{"formula": "BaZn₂", "sg": "#74", "xc": "r2SCAN+rVV10", "magnetization M [μB per atom]": 0.00}